Relaxed structures from a DFT study of a Ga dangling bond (backed by three As) near the interface of Al2O3 on In0.5Ga0.5As(110)

They can include metastable forms and reference structures, such as a clean host or a free molecule. Learned potentials proposed many of the starting structures, and made any amorphous part.

A reaction's end (Al60As54Ga30H4In24O90, charge +1, net moment 1 μB), relaxed in r2SCAN:
262
Lattice="11.849 0 0 0 12.4576 0 0.4713 -0.3127 30.4117" pbc="T T T"
As 1.63 4.119 0.138
As 1.61 8.228 0.18
As 7.348 8.282 0.168
As 1.609 12.422 0.313
As 7.818 4.172 0.438
Ga 3.072 6.182 0.481
Ga 9.066 1.931 0.651
Ga 8.891 6.486 0.666
Ga 8.92 10.059 0.72
Ga 2.712 10.29 0.831
As 7.715 12.305 0.792
Ga 2.727 2.082 0.865
H 8.517 12.318 2.078
In 0.2 4.115 2.351
In 0.259 8.21 2.431
In 6.098 4.148 2.487
In 6.04 8.193 2.453
In 0.144 12.34 2.498
As 10.468 2.017 2.647
As 4.434 2.099 2.616
As 4.415 6.144 2.574
As 10.424 6.191 2.563
As 4.386 10.236 2.62
As 10.423 10.226 2.643
In 5.822 12.38 2.684
As 1.67 4.077 4.573
As 7.64 4.061 4.618
Ga 9.01 6.143 4.631
As 1.724 8.178 4.615
As 7.606 8.195 4.582
As 1.708 12.356 4.628
Ga 3.04 2.012 4.686
Ga 8.977 1.974 4.661
Ga 3.105 6.111 4.652
Ga 3.05 10.266 4.705
Ga 8.966 10.267 4.652
As 7.579 12.355 4.666
As 10.338 1.944 6.741
In 6.04 4.024 6.708
In 11.932 4.027 6.662
As 4.431 6.088 6.73
As 10.34 6.103 6.718
In 6.027 8.166 6.683
In 11.935 8.178 6.655
As 4.436 10.251 6.749
As 10.341 10.261 6.705
In 11.944 12.336 6.692
As 4.413 1.964 6.753
In 6.013 12.345 6.767
As 1.673 8.156 8.748
Ga 3.023 1.942 8.808
Ga 8.985 1.926 8.83
As 1.651 4.006 8.78
As 7.624 3.995 8.81
Ga 3.033 6.074 8.765
Ga 8.98 6.079 8.794
As 7.622 8.154 8.774
Ga 3.041 10.23 8.791
Ga 8.978 10.238 8.765
As 1.677 12.31 8.79
As 7.618 12.314 8.839
As 4.427 6.039 10.806
In 6.014 8.118 10.843
In 11.929 8.135 10.824
As 4.432 10.2 10.844
As 10.324 10.219 10.834
As 4.386 1.91 10.89
As 10.322 1.898 10.946
In 6.01 3.959 10.878
In 11.929 3.973 10.889
As 10.33 6.051 10.885
In 5.984 12.307 10.889
In 11.941 12.29 10.876
Ga 8.869 10.226 12.828
Ga 3.096 6.023 12.861
Ga 8.924 6.012 12.93
As 1.724 8.096 12.867
As 7.579 8.101 12.949
Ga 3.105 10.166 12.914
As 1.744 12.241 12.936
Ga 3.069 1.894 12.991
Ga 8.923 1.882 13.019
As 1.71 3.962 12.96
As 7.548 3.954 13.019
As 7.513 12.294 13.024
In 11.825 8.081 14.799
As 10.279 10.158 14.794
In 11.895 12.194 14.906
As 10.439 1.864 15.049
As 4.372 6.031 14.977
As 10.321 5.962 14.966
As 4.426 10.137 15.031
As 4.404 1.904 15.144
In 12.015 3.965 15.074
In 6.018 8.061 15.062
In 6.006 3.953 15.164
In 6.007 12.259 15.227
Ga 2.584 6.33 16.653
Ga 2.713 9.924 16.788
Ga 8.992 10.053 16.866
Ga 2.804 1.966 17.03
As 1.653 12.22 16.989
As 7.938 3.704 17.067
Ga 9.032 5.917 17.069
As 1.056 8.156 17.088
As 7.919 12.278 17.092
As 7.59 7.953 17.203
As 1.51 4.17 17.324
Ga 9.72 1.788 17.431
O 3.577 6.694 18.244
H 3.481 9.51 18.206
O 10.385 10.036 18.261
H 7.205 3.809 18.389
O 10.893 2.897 18.506
O 3.427 1.5 18.905
O 9.991 5.574 18.875
O 10.47 0.571 18.981
O 5.001 4.155 19.113
Al 11.402 4.525 19.165
Al 11.035 11.416 19.154
Al 2.149 0.184 19.325
Al 3.843 5.413 19.4
Al 3.886 8.041 19.368
Al 7.092 8.524 19.629
O 5.293 9.149 19.554
O 8.099 9.967 19.645
Al 9.797 9.178 19.721
O 0.814 11.249 19.783
O 8.819 7.745 19.882
Al 11.21 1.894 20.001
Al 4.041 2.779 19.974
O 6.319 11.701 19.982
O 2.814 4.193 20.22
O 3.264 11.312 20.19
O 1.14 1.418 20.281
Al 9.019 6.106 20.265
O 2.308 8.414 20.292
Al 4.946 10.703 20.341
O 5.962 2.384 20.412
Al 6.265 4.106 20.371
O 0.701 5.74 20.388
O 4.574 6.689 20.414
O 7.368 5.474 20.51
Al 1.938 10.148 20.529
O 11.332 8.621 20.648
O 10.115 10.83 20.733
Al 6.35 0.765 20.776
O 10.967 3.66 20.782
Al 8.168 11.27 20.763
Al 0.82 7.452 20.863
O 8.09 0.606 21.087
O 6.762 8.028 21.396
Al 1.692 4.683 21.495
Al 5.924 6.438 21.559
O 10.695 1.227 21.676
O 3.578 2.218 21.659
Al 1.893 1.852 21.811
O 5.429 4.618 21.861
O 9.848 6 21.879
Al 11.233 10.026 21.956
O 5.259 0.462 22.064
O 1.243 10.025 22.149
O 5.034 10.261 22.093
Al 9.042 1.475 22.238
Al 10.224 4.273 22.27
O 7.797 10.566 22.382
O 1.174 3.27 22.526
O 8.766 3.204 22.616
Al 6.504 9.322 22.555
O 2.653 5.515 22.706
O 0.599 7.131 22.682
O 1.45 0.56 22.964
Al 4.842 2.029 22.995
Al 10.662 7.219 23.002
Al 11.502 0.481 23.062
O 5.204 6.687 23.14
O 10.455 8.949 23.151
Al 4.781 11.662 23.242
Al 4.357 5.106 23.329
O 11.07 11.302 23.286
O 8.97 0.498 23.71
O 11.16 4.454 23.736
Al 1.996 9.724 23.72
O 2.916 8.242 23.829
O 6.472 2.017 23.878
Al 1.989 6.685 23.91
O 4.303 3.483 24.029
Al 7.983 11.452 23.958
O 4.111 0.79 24.148
Al 7.609 3.356 24.119
O 3.247 10.944 24.138
O 6.169 8.806 24.182
O 6.282 11.744 24.183
Al 0.496 3.064 24.314
O 11.208 1.627 24.361
Al 4.554 7.72 24.399
Al 2.372 0.634 24.497
O 6.925 4.811 24.648
O 10.164 6.791 24.629
Al 10.739 10.092 24.584
O 3.637 6.086 24.904
O 0.719 9.737 24.904
O 8.884 10.32 24.945
O 2.093 2.308 24.958
Al 9.533 1.34 25.233
Al 6.016 0.707 25.287
O 8.841 2.978 25.349
Al 11.266 5.405 25.277
O 0.939 6.464 25.39
Al 3.723 2.871 25.577
O 12.12 3.905 25.874
Al 6.582 8.575 25.9
O 2.082 -0.139 26.042
O 7.746 0.514 25.954
Al 3.356 11.089 25.977
O 7.553 7.077 26.062
O 4.846 8.247 26.12
Al 9.303 7.1 26.162
O 5.032 1.867 26.334
Al 6.875 5.379 26.283
O 4.964 11.548 26.304
O 10.794 10.38 26.356
Al 3.809 5.679 26.643
O 3.017 4.058 26.743
O 10.224 5.712 26.766
O 2.544 9.775 26.821
Al 0.672 10.008 26.764
Al 9.011 10.162 26.782
O 10.116 1.479 26.881
O 7.162 9.889 26.922
O 5.4 5.51 27.08
Al 1.209 6.886 27.145
Al 9.011 3.119 27.155
Al 1.349 3.732 27.278
O 9.474 8.436 27.293
O 2.927 7.031 27.43
O 7.76 4.379 27.478
Al 3.764 8.631 27.512
O 12.17 8.341 27.582
Al 7.947 0.402 27.725
Al 5.784 10.803 27.695
Al 1.779 0.375 27.823
O 0.966 2.027 27.818
O 0.768 5.341 27.957
O 0.512 11.517 27.955
O 9.104 11.528 27.977
Al 4.977 1.279 28.089
O 6.307 -0.052 28.298
O 3.413 0.608 28.261
Al 11.108 1.914 28.253
O 8.057 2.056 28.258
O 10.428 3.567 28.319
Al 10.881 5.27 28.359
O 4.761 9.651 28.476
Al 10.689 8.308 28.631
Al 6.968 3.387 28.845
Al 10.745 11.535 28.801
O 5.442 2.649 29.014
O 10.525 6.661 29.361
O 10.71 0.765 29.512
O 10.595 9.865 29.501
H 4.614 5.878 29.746

A reaction's end (Al60As54Ga30H4In24O90, charge +1, net moment 1 μB), relaxed in r2SCAN:
262
Lattice="11.849 0 0 0 12.4576 0 0.4713 -0.3127 30.4117" pbc="T T T"
As 1.659 4.153 0.117
As 1.627 8.259 0.165
As 7.352 8.288 0.165
As 1.639 0.01 0.291
As 7.819 4.173 0.428
Ga 3.095 6.221 0.465
Ga 9.066 1.929 0.645
Ga 8.891 6.486 0.658
Ga 8.927 10.053 0.722
Ga 2.772 2.126 0.84
Ga 2.738 10.325 0.786
As 7.724 12.307 0.79
H 8.534 12.321 2.071
In 0.223 4.151 2.326
In 0.276 8.244 2.416
In 6.052 8.234 2.449
In 6.116 4.19 2.483
As 10.442 6.223 2.545
In 0.167 12.38 2.471
As 4.459 2.141 2.607
As 10.489 2.053 2.621
As 4.432 6.186 2.562
As 4.402 10.28 2.588
As 10.447 10.263 2.63
In 5.842 12.419 2.679
As 1.731 -0.044 4.601
Ga 9.004 2.034 4.635
As 1.693 4.134 4.552
As 7.668 4.122 4.603
Ga 3.122 6.17 4.636
Ga 9.039 6.201 4.615
As 1.743 8.236 4.6
As 7.637 8.255 4.565
Ga 8.996 10.328 4.641
As 7.608 -0.042 4.651
Ga 3.063 2.071 4.67
Ga 3.07 10.324 4.67
In 0.112 4.104 6.643
In 0.114 8.257 6.647
In 0.125 -0.042 6.666
As 4.447 2.038 6.731
As 10.368 2.024 6.709
In 6.065 4.105 6.687
As 4.46 6.169 6.707
As 10.371 6.182 6.703
In 6.058 8.243 6.661
As 4.468 10.329 6.705
As 10.371 10.34 6.693
In 6.048 -0.037 6.753
Ga 3.065 6.173 8.738
As 1.708 8.254 8.738
Ga 3.078 10.327 8.741
As 1.714 -0.05 8.758
As 7.653 -0.042 8.821
Ga 3.068 2.035 8.79
Ga 9.014 2.034 8.789
As 1.698 4.098 8.75
As 7.651 4.1 8.784
Ga 9.015 6.176 8.779
As 7.656 8.253 8.754
Ga 9.01 10.337 8.753
In 11.947 -0.035 10.818
As 4.46 6.148 10.782
In 6.028 8.228 10.805
In 11.978 8.253 10.828
As 4.471 10.328 10.789
As 10.363 10.326 10.82
In 6.035 -0.032 10.882
As 4.433 2.025 10.878
As 10.35 2.035 10.888
In 6.059 4.075 10.865
In 11.994 4.074 10.862
As 10.399 6.154 10.856
Ga 3.123 6.171 12.826
Ga 3.068 10.372 12.796
Ga 8.951 10.369 12.842
As 1.718 -0.036 12.888
As 1.767 4.098 12.943
Ga 9.034 6.113 12.916
As 7.676 8.21 12.862
As 1.764 8.255 12.887
As 7.587 -0.03 12.994
Ga 3.123 2.022 12.983
Ga 8.992 2.016 12.979
As 7.602 4.087 12.998
H 5.061 9.272 14.769
As 10.299 10.283 14.846
In 11.875 -0.108 14.868
In 11.93 8.278 14.888
As 4.34 10.615 14.941
As 10.453 2.033 15.007
In 12.057 4.073 15.04
As 4.359 6.105 14.97
As 10.427 6.127 14.981
In 6.345 7.755 15.033
As 4.453 1.971 15.144
In 6.033 4.03 15.136
In 6.299 0.032 15.311
Ga 2.598 6.405 16.706
As 1.626 -0.105 16.948
Ga 2.909 10.178 16.916
Ga 8.973 10.294 16.911
Ga 2.828 2.022 17.035
As 7.944 3.814 17.011
Ga 9.088 5.981 17.054
As 7.678 8.05 17.217
As 1.242 8.347 17.172
As 1.514 4.226 17.319
As 7.833 -0.026 17.449
Ga 9.65 1.753 17.362
H 7.164 3.981 18.3
O 3.596 6.646 18.311
O 10.356 10.02 18.285
O 10.849 2.855 18.48
O 3.417 1.466 18.91
O 9.995 5.566 18.876
O 10.483 0.524 19.02
O 5 4.084 19.146
Al 11.373 4.471 19.143
Al 10.994 11.376 19.214
Al 2.115 0.161 19.307
Al 3.819 5.313 19.417
Al 3.865 7.889 19.534
O 5.167 9.082 19.528
Al 7.048 8.471 19.634
Al 9.758 9.127 19.724
O 8.062 9.898 19.666
O 0.799 11.21 19.751
O 8.775 7.688 19.898
Al 11.185 1.852 19.988
Al 4.035 2.706 20.005
O 6.281 11.584 20.081
O 2.791 4.113 20.237
O 3.223 11.275 20.203
O 1.122 1.385 20.287
Al 9.008 6.051 20.273
O 2.296 8.371 20.329
O 5.945 2.314 20.434
Al 6.259 4.032 20.409
O 0.703 5.698 20.403
Al 4.877 10.63 20.366
O 7.356 5.412 20.54
O 4.538 6.554 20.504
Al 1.897 10.114 20.529
O 11.303 8.566 20.654
Al 6.32 0.69 20.788
O 10.945 3.621 20.768
O 10.08 10.768 20.76
Al 8.106 11.212 20.77
Al 0.789 7.401 20.889
O 8.055 0.541 21.115
O 6.688 7.981 21.387
Al 1.674 4.629 21.509
Al 5.933 6.35 21.608
O 10.677 1.196 21.692
O 3.556 2.167 21.687
Al 1.867 1.803 21.822
O 5.442 4.533 21.914
O 9.833 5.948 21.887
Al 11.195 9.969 21.975
O 5.225 0.412 22.085
O 4.976 10.189 22.119
Al 9.019 1.42 22.244
O 1.207 9.979 22.151
Al 10.21 4.215 22.272
O 7.766 10.496 22.397
O 1.147 3.22 22.539
O 8.745 3.153 22.618
Al 6.463 9.271 22.568
O 2.637 5.462 22.721
O 0.576 7.084 22.701
O 1.425 0.511 22.976
Al 4.821 1.979 23.016
Al 10.638 7.165 23.018
Al 11.476 0.434 23.073
O 5.201 6.62 23.178
O 10.429 8.894 23.17
O 11.044 11.252 23.299
Al 4.753 11.612 23.26
Al 4.337 5.048 23.357
O 8.948 0.445 23.721
O 11.136 4.402 23.746
Al 1.971 9.678 23.724
O 2.896 8.195 23.833
O 6.453 1.967 23.892
Al 1.97 6.635 23.923
Al 7.961 11.396 23.961
Al 7.591 3.307 24.124
O 4.28 3.43 24.057
O 4.092 0.743 24.177
O 6.143 8.753 24.196
O 3.214 10.903 24.151
O 6.261 11.692 24.193
Al 0.473 3.012 24.329
O 11.186 1.575 24.378
Al 4.531 7.67 24.418
Al 2.347 0.583 24.51
O 10.135 6.736 24.639
Al 10.718 10.045 24.599
O 6.917 4.766 24.654
O 3.607 6.042 24.921
O 0.697 9.688 24.913
O 2.069 2.257 24.974
O 8.863 10.272 24.957
Al 9.508 1.288 25.243
Al 5.999 0.661 25.296
Al 11.241 5.354 25.287
O 8.821 2.929 25.357
O 0.913 6.417 25.397
Al 3.701 2.813 25.599
O 12.098 3.858 25.887
Al 6.559 8.53 25.915
O 7.726 0.47 25.967
Al 3.333 11.048 25.992
O 2.055 -0.187 26.058
O 7.529 7.032 26.076
O 4.824 8.201 26.139
Al 9.279 7.054 26.172
Al 6.855 5.332 26.288
O 4.945 11.498 26.314
O 5.03 1.827 26.351
O 10.775 10.344 26.369
Al 3.785 5.631 26.657
O 2.997 4.009 26.758
O 10.199 5.667 26.777
O 2.524 9.73 26.833
Al 0.655 9.97 26.773
Al 8.988 10.121 26.791
O 10.092 1.433 26.891
O 7.14 9.844 26.935
O 5.38 5.457 27.084
Al 1.186 6.844 27.149
Al 8.991 3.073 27.161
Al 1.33 3.692 27.292
O 9.454 8.395 27.297
O 2.904 6.985 27.441
O 7.74 4.334 27.483
Al 3.739 8.588 27.533
O 12.15 8.301 27.585
Al 7.93 0.361 27.737
Al 5.764 10.761 27.706
Al 1.764 0.333 27.847
O 0.951 1.989 27.833
O 0.744 5.303 27.962
O 0.498 11.473 27.969
O 9.084 11.486 27.987
Al 4.972 1.24 28.099
O 3.407 0.572 28.246
O 6.291 -0.096 28.311
Al 11.093 1.873 28.253
O 8.037 2.016 28.272
O 10.41 3.524 28.325
Al 10.859 5.229 28.366
O 4.736 9.614 28.495
Al 10.672 8.275 28.632
Al 10.728 11.5 28.8
Al 6.952 3.351 28.855
O 5.429 2.604 29.043
O 10.514 6.628 29.364
O 10.7 0.728 29.515
O 10.588 9.832 29.502
H 4.644 5.919 29.737

A reaction's end (Al60As54Ga30H4In24O90, charge +1, net moment 1 μB), relaxed in HSE06:
262
Lattice="11.849 0 0 0 12.4576 0 0.4713 -0.3127 30.4117" pbc="T T T"
As 1.631 4.115 0.16
As 1.616 8.213 0.198
As 7.353 8.267 0.181
As 1.616 12.416 0.324
As 7.819 4.151 0.438
Ga 3.083 6.172 0.496
Ga 9.074 1.919 0.649
Ga 8.898 6.47 0.668
Ga 8.937 10.04 0.72
As 7.743 12.288 0.825
Ga 2.732 2.076 0.889
Ga 2.715 10.279 0.852
H 8.559 12.299 2.104
In 0.207 4.105 2.368
In 0.266 8.196 2.445
In 6.109 4.136 2.495
In 6.053 8.183 2.466
In 0.152 12.333 2.504
As 10.479 2.007 2.647
As 4.452 2.087 2.63
As 4.434 6.134 2.586
As 10.433 6.179 2.568
As 4.403 10.226 2.631
As 10.44 10.216 2.646
In 5.835 12.368 2.69
As 1.677 4.067 4.585
As 7.646 4.052 4.623
Ga 9.018 6.135 4.636
As 1.73 8.168 4.624
As 7.613 8.188 4.593
As 1.712 12.347 4.633
Ga 3.05 2.002 4.697
Ga 8.986 1.964 4.663
Ga 3.115 6.101 4.661
Ga 3.059 10.258 4.713
Ga 8.977 10.26 4.655
As 7.585 12.347 4.671
As 10.352 1.938 6.743
In 6.049 4.018 6.71
In 11.941 4.021 6.671
As 4.447 6.082 6.737
As 10.354 6.097 6.723
In 6.035 8.161 6.691
In 11.943 8.172 6.661
As 10.355 10.255 6.709
In 0.105 12.33 6.698
As 4.429 1.956 6.761
As 4.45 10.246 6.756
In 6.024 12.338 6.771
Ga 3.032 1.938 8.814
Ga 8.995 1.922 8.832
As 1.656 4.002 8.787
As 7.629 3.991 8.81
Ga 3.041 6.071 8.769
Ga 8.988 6.076 8.797
As 1.678 8.153 8.752
As 7.627 8.152 8.781
Ga 3.05 10.227 8.796
Ga 8.988 10.234 8.769
As 1.682 12.307 8.796
As 7.623 12.311 8.842
As 4.44 6.039 10.809
In 6.021 8.118 10.847
In 11.937 8.134 10.825
As 4.444 10.201 10.849
As 10.337 10.218 10.839
As 4.398 1.908 10.897
As 10.336 1.897 10.947
In 6.017 3.958 10.872
In 11.937 3.972 10.892
As 10.344 6.05 10.886
In 5.994 12.306 10.89
In 11.951 12.288 10.881
Ga 8.877 10.226 12.831
Ga 3.104 6.025 12.863
Ga 8.934 6.015 12.931
As 1.728 8.096 12.866
Ga 3.11 10.168 12.917
As 1.742 12.242 12.945
Ga 3.073 1.894 12.995
Ga 8.932 1.882 13.017
As 1.713 3.965 12.963
As 7.557 3.955 13.005
As 7.583 8.101 12.953
As 7.519 12.295 13.024
In 11.835 8.082 14.796
As 10.291 10.157 14.799
In 11.898 12.196 14.919
As 4.387 6.028 14.978
As 10.328 5.967 14.972
As 4.442 10.138 15.028
As 4.412 1.911 15.146
As 10.449 1.868 15.05
In 6.019 3.95 15.141
In 12.018 3.97 15.071
In 6.026 8.061 15.063
In 6.005 12.265 15.214
Ga 2.593 6.327 16.654
Ga 2.726 9.924 16.78
Ga 9 10.047 16.869
Ga 2.81 1.973 17.037
As 1.676 12.222 16.982
As 7.93 -0.174 17.066
As 7.928 3.709 17.051
Ga 9.028 5.922 17.074
As 1.067 8.159 17.08
As 7.588 7.962 17.209
As 1.502 4.171 17.325
Ga 9.716 1.797 17.425
H 3.484 9.515 18.216
H 7.142 3.806 18.34
O 3.575 6.691 18.251
O 10.374 10.038 18.275
O 10.875 2.9 18.514
O 3.416 1.505 18.912
O 9.974 5.574 18.882
O 10.47 0.573 18.976
O 4.991 4.152 19.124
Al 11.385 4.525 19.171
Al 11.019 11.416 19.169
Al 2.138 0.184 19.326
Al 3.836 5.414 19.406
Al 3.876 8.04 19.371
Al 7.079 8.527 19.637
O 5.281 9.15 19.563
Al 9.781 9.182 19.731
O 8.086 9.968 19.657
O 0.803 11.249 19.781
O 8.805 7.747 19.889
Al 11.203 1.894 19.999
Al 4.027 2.782 19.982
O 6.308 11.704 19.993
O 2.803 4.198 20.221
O 3.251 11.308 20.19
O 1.13 1.416 20.284
Al 9.004 6.108 20.271
O 2.292 8.412 20.289
Al 4.934 10.704 20.346
O 5.955 2.387 20.422
Al 6.248 4.11 20.385
O 0.69 5.745 20.39
O 4.564 6.692 20.416
O 7.355 5.471 20.516
Al 1.924 10.146 20.521
O 11.318 8.62 20.655
O 10.103 10.826 20.741
Al 6.337 0.767 20.786
O 10.96 3.66 20.784
Al 8.146 11.269 20.775
Al 0.808 7.455 20.866
O 8.076 0.603 21.096
O 6.747 8.03 21.403
Al 1.677 4.687 21.493
Al 5.909 6.441 21.561
O 10.683 1.23 21.672
O 3.566 2.222 21.661
Al 1.882 1.857 21.81
O 5.411 4.626 21.864
O 9.838 5.999 21.88
Al 11.227 10.021 21.959
O 5.241 0.466 22.066
O 1.236 10.021 22.145
O 5.023 10.267 22.098
Al 9.035 1.476 22.238
Al 10.215 4.273 22.269
O 7.782 10.567 22.392
O 1.164 3.274 22.522
O 8.759 3.202 22.618
Al 6.489 9.326 22.56
O 2.637 5.517 22.705
O 0.589 7.13 22.681
O 1.436 0.569 22.963
Al 4.828 2.031 22.995
Al 10.657 7.219 23.002
Al 11.49 0.483 23.056
O 5.188 6.684 23.14
O 10.455 8.948 23.159
Al 4.769 11.668 23.245
Al 4.337 5.108 23.323
O 11.068 11.302 23.282
O 8.966 0.499 23.708
O 11.154 4.454 23.73
Al 1.985 9.729 23.718
O 2.902 8.246 23.831
O 6.458 2.019 23.876
Al 1.979 6.688 23.908
O 4.293 3.486 24.025
Al 7.973 11.46 23.967
O 4.098 0.794 24.147
Al 7.601 3.35 24.12
O 3.23 10.954 24.134
O 6.156 8.798 24.181
O 6.27 11.749 24.179
Al 0.487 3.064 24.303
O 11.196 1.63 24.352
Al 4.539 7.718 24.394
Al 2.361 0.634 24.492
O 10.155 6.784 24.623
Al 10.737 10.098 24.584
O 6.928 4.803 24.652
O 3.619 6.087 24.896
O 0.713 9.749 24.903
O 8.887 10.333 24.943
O 2.083 2.308 24.952
Al 9.527 1.344 25.225
Al 6.005 0.712 25.28
O 8.83 2.973 25.349
Al 11.261 5.404 25.268
O 0.929 6.463 25.385
Al 3.713 2.867 25.568
O 7.734 0.511 25.94
O 12.114 3.904 25.86
Al 6.571 8.557 25.896
O 2.071 -0.135 26.038
Al 3.342 11.096 25.975
O 7.545 7.063 26.06
O 4.837 8.232 26.111
Al 9.293 7.089 26.152
O 5.016 1.86 26.327
Al 6.865 5.365 26.284
O 4.952 11.543 26.293
O 10.789 10.368 26.357
Al 3.797 5.679 26.632
O 3.008 4.055 26.731
O 10.216 5.704 26.753
O 2.537 9.775 26.812
Al 0.666 10.004 26.762
Al 9.005 10.152 26.773
O 10.107 1.473 26.87
O 7.155 9.876 26.905
O 5.387 5.503 27.065
Al 1.2 6.879 27.14
Al 8.999 3.107 27.153
Al 1.34 3.726 27.259
O 9.466 8.426 27.278
O 2.916 7.03 27.422
O 7.742 4.359 27.479
Al 3.754 8.629 27.497
O 12.165 8.335 27.576
Al 7.939 0.391 27.709
Al 5.777 10.792 27.673
Al 1.77 0.373 27.819
O 0.957 2.027 27.813
O 0.761 5.331 27.945
O 0.506 11.514 27.948
O 9.093 11.52 27.963
Al 4.967 1.26 28.076
Al 11.098 1.908 28.241
O 6.301 -0.068 28.28
O 3.404 0.591 28.255
O 8.056 2.038 28.254
O 10.418 3.56 28.306
Al 10.874 5.262 28.342
O 4.758 9.64 28.454
Al 10.68 8.3 28.615
Al 6.965 3.361 28.845
Al 10.735 11.527 28.783
O 5.443 2.62 29.005
O 10.519 6.652 29.343
O 10.701 0.757 29.496
O 10.585 9.857 29.484
H 4.625 5.867 29.755
